{"formula": "cubic ZrN", "sg": "Fm-3m", "case": "Al solute, rich limits set by the pure elements or spontaneous vacancies, ignoring other compounds", "xc": "RPBE on r2SCAN geometries", "remark": "the same calculation in r2SCAN missed its lab check", "Q (V_Zr mechanism, equilibrium, Zr-rich, from the most stable site) [eV]": 5.39, "equilibrium E_a for N-vacancy-assisted diffusion from the ground-state site, Zr-rich [eV]": 4.90, "equilibrium E_a for Zr-vacancy-assisted diffusion from the ground-state site, N-rich [eV]": 3.42, "Q (V_N mechanism, equilibrium, N-rich, from the most stable site) [eV]": 10.81}